Rb2MoBr5I (I4mm) was studied in LDA, where its net spin moment equals 0.22 Bohr magnetons per atom.
Within PBEsol, MnTe (manganese monotelluride) (P63/mmc) (remark: not the ground state) is found to have a net spin moment of 1.82 Bohr magnetons per atom.